Calculated properties

Task: estimate the DFT-PBEsol result for Ta substituting for Hf in HfO2 (P42/nmc) (under -2% of biaxial strain in the (001) plane, 1 in 8).
Answer: lattice parameter a 3.481 Å, unit-cell parameter c 5.177 Å, average of the 4 shortest interatomic distances from the doping site 2.007 Å and per-atom volume change ΔV/V0 -0.486 %

Task: estimate the DFT-r2SCAN result for Mg4ZnO5 (Immm).
Answer: volume 9.4 A^3/atom

Q: What does DFT-PBEsol give for CuAl2-type FeSn2 (101) (10.2 Å film) (remark: not the ground state)?
A: The vacuum work function is 4.23 eV.

Task: estimate the DFT-PBEsol result for YTiGe (#129).
Answer: ΔHf -0.76 eV/atom

Task: estimate the DFT-PBEsol result for C substituting for N (site 2 of 4) in YSc2N3 (Pmmm) (1 in 12) (remark: doubtful: the moment doesn't fit the electron count, so bands are partly filled on this k-mesh).
Answer: net magnetic moment of the simulation cell (spin only) 0.718 μ_B and highest spin moment of any atom 0.297 μ_B

Task: estimate the DFT (LDA) result for the (001) surface of SrN2 (I4/mmm) (12.6 Å film).
Answer: surface energy γ 0.81 J/m^2

Q: What does DFT-PBE give for L11 NiCu (#166)?
A: The lattice parameter a is 2.510 Å, the unit-cell parameter c is 12.40 Å, the ρ is 8.998 g/cm^3, the average nearest-neighbor distance is 2.510 Å and the smallest interatomic separation is 2.510 Å.

Q: What does DFT-PBEsol give for the (11-20) surface of MgZnO2 (R-3m) (7.5 Å film)?
A: The average nearest-neighbor distance is 2.034 Å, the slab thickness between the outermost nuclei is 5.933 Å and the smallest interatomic separation is 1.994 Å.

Q: What does HSE06@PBE give for GeSi5 (010) (#44) (5.8 Å film, hydrogen-capped)?
A: The calculated energy gap is 2.13 eV.

Measurements on bulk GaP0.5As0.5 (alloy, F-43m) find a band gap of 2.05 eV.
Task: estimate the DFT-PBEsol result for chalcopyrite Ga2PAs (110) (9.8 Å film).
Answer: calculated energy gap 0.75 eV

Q: What does DFT-PBEsol give for InScN2 (#156)?
A: The volume is 14.8 A^3/atom.

Q: What does PET-OMat-S (machine-learned potential) give for InGaAs2 (P3m1)?
A: The ΔHf is -0.25 eV/atom.

When CsCl (Pm-3m) is measured, the formation enthalpy is -438 kJ/mol (298 K).
Q: What does PET-OMat-S (machine-learned potential) give for β-CsCl?
A: The ΔHf is -2.12 eV/atom.

Q: What does PBE+D3 give for the (10-10) surface of KAgBr2 (P-3m1) (14.7 Å film)?
A: The calculated smallest valence-to-conduction band gap at the same k-point is 2.170 eV.

Q: What does DFT-PBEsol give for Zr2CoFeIn (#65)?
A: The net magnetic moment μ is 0.25 μ_B/atom.

Task: estimate the DFT-PBEsol result for CaSn3Se4 (#221).
Answer: bulk modulus B 55 GPa

Q: What does PBE+D3(BJ) give for a neutral Mo vacancy (site 2 of 6) in Li2Mo6P3Cl3 (Pm) (28-atom cell, from the pure elements)?
A: The defect formation enthalpy ΔHf is 0.98 eV.

Experiment gives Cu (Fm-3m) a mean surface energy of 1.72 J/m² (polycrystal).
Task: estimate the RPBE result for Cu (111) (#225) (4.1 Å film).
Answer: surface energy γ 1.47 J/m^2

Q: What does DFT-r2SCAN give for a neutral Ti self-interstitial (Ti_i) in TiSiC2 (#160) (28-atom cell, from the pure elements) (remark: doubtful: it includes the strain energy of another functional's geometry)?
A: The defect formation enthalpy ΔHf is 2.28 eV.

Task: estimate the DFT-PBEsol result for the (110) surface of LiMgPtSn (F-43m) (6.8 Å film).
Answer: average nearest-neighbor distance 2.701 Å, slab thickness between the outermost nuclei 5.512 Å and smallest interatomic separation 2.622 Å

Task: estimate the PET-OMAD-S (machine-learned potential) result for Re substituting for Os in LiOsO3 (R-3c) (1 in 8).
Answer: substitution energy E_sub -2.35 eV

Task: estimate the DFT (LDA) result for a Bi-for-Sn substitution (Bi_Sn) in TiSnS4 (#156) (1 in 4) (remark: doubtful).
Answer: net magnetic moment of the simulation cell (spin only) 0.000 μ_B and highest spin moment of any atom 0.000 μ_B

Q: What does DFT-PBEsol give for a neutral vacancy on the Te sublattice (V_Te) (next to 2 Ag, 3 Ta and 7 Te) in LiAgTa2Te6 (#12) (30-atom cell)?
A: The mean outward relaxation of the nearest neighbours around the defect is -0.290 Å and the greatest distance moved by any host atom is 1.374 Å.

Task: estimate the PET-OMat-S+D3(BJ) (machine-learned potential) result for neutral Mg on the Zn site (Mg_Zn) in MgZnCl4 (#10) (24-atom cell, from the pure elements).
Answer: defect formation enthalpy ΔHf -2.45 eV

Q: What does DFT-PBE give for PdNiSi2 (010) (#26) (17.5 Å film)?
A: The vacuum work function is 4.36 eV.

Q: What does DFT-PBEsol give for orthorhombic SrRuO3 (100) (8.2 Å film)?
A: The surface energy γ is 1.26 J/m^2.

Q: What does DFT-PBE give for a (11-20) film of TaN (about 10 Å thick, with Nb for the outermost Ta)?
A: The DOS within ~0.2 eV of EF is 0.446 states/eV per atom.

Task: estimate the DFT-PBE result for W2Mo2Ge3Si5 (#6).
Answer: DOS within ~0.4 eV of EF 0.169 states/eV per atom

Q: What does DFT-PBE give for a Bi-for-Se substitution (Bi_Se) in clausthalite (PbSe) (1 in 16)?
A: The lattice parameter a is 6.239 Å, the average of the 6 shortest interatomic distances from the doping site is 3.197 Å and the per-atom volume change ΔV/V0 is 0.986 %.

Task: estimate the SevenNet-l3i5 (machine-learned potential) result for MgCd4Zn3O8 (#6).
Answer: ΔHf -1.36 eV/atom

Q: What does DFT-PBE give for a Sn-for-P substitution (Sn_P) in Pd3P2S8 (#164) (1 in 4) (remark: doubtful: it includes the strain energy of another functional's geometry)?
A: The substitution energy E_sub is 1.39 eV.

Task: estimate the DFT-HSE06 result for Hf11AlN16 (P-4m2) (remark: doubtful: the moment doesn't fit the electron count, so bands are partly filled on this k-mesh).
Answer: calculated width of the largest electronic gap close to EF 1.815 eV, calculated HOMO-LUMO energy gap ΔEHL 0.000 eV and highest spin moment of any atom 0.058 μ_B